HSE06 ΔSCF on r2SCAN+rVV10 geometries run on α-cristobalite SiO2(101) surface with 4.9 single silanol groups per nm², C atom (in a molecule with no bond to the surface; bonded to 3 H and N; one of 4 alike) of intact adsorbed SiMe2(NMe2)2, surface coverage 0.61 nm⁻² (remark: its lab check passed, but had no case like this) finished: C 1s binding energy (referenced to the vacuum level of the adsorbate-free surface, calibrated to one measured line) = 291.13 eV